First-principles data

LDA predicts that the (10-10) surface of Ga2InN3 [P-3m1] (5.3 Å film) (remark: doubtful: it includes the strain energy of another functional's geometry) has a specific surface energy of 2.32 J m⁻².
GGA-PBE gives the (1 1 0) ordered CuIn0.5Al1.5 surface [Fmm2, orthorhombic] (8.8 Å thick film) a WF of 4.14 eV.
r²SCAN gives OSc2SeTe [R3m, rhombohedral] a DOS near E_F (about ±0.2 eV) of 0.116 states/eV per atom.
HSE06@PBE gives the (100) surface of β-Ga2O3 [C2/m] (12.1 Å film) a calculated band-gap energy of 3.65 eV. Measurements on bulk Ga2O3 (β, C2/m) find an optical gap of 4.7 eV (single crystal, (100) face, UV transmission).
PET-OMat-S+D3(BJ) (machine-learned potential) gives MoSeTe [R3m, rhombohedral] a mean atomic volume of 21.7 Å³/atom.
r²SCAN+rVV10 predicts that a 2D slab of Bi2GeS2Te2 [R3m, rhombohedral] (N = 2 layers) (remark: doubtful) has an EA of 4.85 eV.
MACE-MPA-0 (machine-learned potential) predicts that AlIn2NP2 [Pm, monoclinic] has an incompressibility of 79 GPa.
SevenNet-0 (machine-learned potential) predicts that the (0 0 1) CoRh surface [C2/m, monoclinic] (15.8 Å thick film) has a specific surface energy of 1.84 J m⁻².
AM05 gives neutral lithium on the mercury site (Li_Hg) in CsCl-type HgLi [Pm-3m, cubic] (supercell of 32 atoms, under mercury-rich conditions) a formation energy E_f of 1.92 eV.
GGA-PBEsol predicts that substitutional antimony on the lead site (Sb_Pb) (next to 6 S) in Pb3S2Se [P-3m1, trigonal] (substituted fraction x = 1/12) has a substitution energy of 1.18 eV.
PET-OMAD-S (machine-learned potential) gives the (0 0 1) face-centered cubic ruthenium surface (3.8 Å thick film) a specific surface energy of 3.05 J m⁻².
GGA-PBEsol gives the (11-20) BInP2 surface [P3m1, trigonal] (5.4 Å thick film) a DOS near E_F (about ±0.2 eV) of 0.336 states/eV per atom.
PET-OMAD-S (machine-learned potential) gives AsSb3Ta5 [Cm, monoclinic] an isotropic aggregate V_S of 2.309 km s⁻¹ and a θ_D^el of 282.1 K.
GGA-PBEsol gives Ti4HgPbC2 [P-6m2] an a-axis length of 3.136 Å, a lattice constant c of 13.88 Å, a theoretical density of 8.757 g/cm3, an avg. NN distance r_NN of 2.334 Å and a minimum nearest-neighbour distance of 2.118 Å.
GGA-PBEsol predicts that the (0001) trigonal tellurium surface (11.9 Å thick film) has an avg. NN distance r_NN of 3.047 Å, a z_max − z_min of the slab's atomic positions of 9.564 Å and a minimum nearest-neighbour distance of 3.045 Å.
HSE06@PBE predicts that the (0 1 0) As2Ga3Sb surface [Cc, monoclinic] (3.6 Å thick film) has a calculated band-gap energy of 2.17 eV.